DFT results

When Ge2 Ir1 Mg4 Pd1 [P-6m2] is calculated with LDA, the volume is 17 Å³/atom.